the CH2C(CH)CH2 adsorbate on the Al/Rh-terminated RhAl(110) facet was studied in rev-vdW-DF2 (remark: this method missed its lab check), where its energy of formation from CH4(g) and H2(g) equals 4.42 eV.

O at an interstitial site in amorphous In-Ga-Zn oxide (In:Ga:Zn = 4:2:3 at. ratio) (at a site where it rests at charge 0 as a peroxide ion, with O bonded to Ga at 1.96 Å, In at 2.19 Å, and O bonded to In at 2.09 Å, Zn at 2.19 Å, In at 2.64 Å, Fermi level at the conduction band minimum, against ½O2) was studied in HSE06 hybrid DFT (remark: a learned potential made the glass; not checked against measurements, and a related check on crystals missed; one site in one model), where its defect formation energy, q = 0 equals 1.24 eV.

Si-terminated TiSi(210) (lattice constants b < c < a) with adsorbed SiCl2N(CH3)2 was studied in optB88-vdW//rev-vdW-DF2 (remark: the same calculation in rev-vdW-DF2 missed its lab check), where its ΔE_form against gas-phase CH4, NH3, SiH4, HCl and H2 equals -2.13 eV.

Within rev-vdW-DF2, surface-bound AlBrCl on aluminum-terminated Al3Ta(110) (remark: this method missed its lab check) is found to have a ΔE_f [Al(s), HBr(g), HCl(g), H2(g) reference] of -3.29 eV.

Within r²SCAN+rVV10//rev-vdW-DF2, COOH on Rh(211) (remark: the same calculation in rev-vdW-DF2 missed its lab check; the slab's lower magnetic state isn't used) is found to have a formation energy w.r.t. H2O(g) + CH4(g) + H2(g) of 1.05 eV.

a single N-for-O substitution in an amorphous InGaZnO4 model obtained by cooling at 270 K ps⁻¹ (original O coordination: 1 Ga at 1.87 Å, 2 Zn at 2.03 and 2.05 Å, 1 In at 2.26 Å, electron chemical potential at the CBM, referred to half a molecule each of N2 and O2) was studied in r2SCAN meta-GGA (remark: a learned potential made the glass; not checked against measurements, and a related check on crystals missed; a single hole may be bound too weakly; one site in one model), where its defect formation energy, q = 0 equals 4.62 eV.

Within r2SCAN meta-GGA, C at an interstitial site near the interface between (11-20)-oriented 4H-SiC and its SiO2 overlayer (0.9 Å into the 4H-SiC from interface 1, bonded to 1 C + 2 Si at charge +2, bonded to 1 C + 3 Si at charge -2, Fermi level at the VBM of 4H-SiC, against graphite) (remark: one site in one model; a lower state of another sort isn't counted; not checked against measurements) is found to have a formation energy (q = -1) of 6.26 eV.

Within RPBE//rev-vdW-DF2, CH3N(CH3)CH2CHN(CH3)CH3 on Ni-terminated δ-Ni2Si(100), axes b < a < c (remark: the same calculation in rev-vdW-DF2 missed its lab check) is found to have a formation energy w.r.t. CH4(g) + NH3(g) + H2(g) of 7.04 eV.